{"formula": "beta-GaAlO3", "case": "vanadium-on-Al substitution", "xc": "derived from HSE06, and from the study of a defect (r2SCAN, against HSE06's band edges)", "V acceptor level depth from the VBM or CBM, whichever is closer [eV]": 0.40}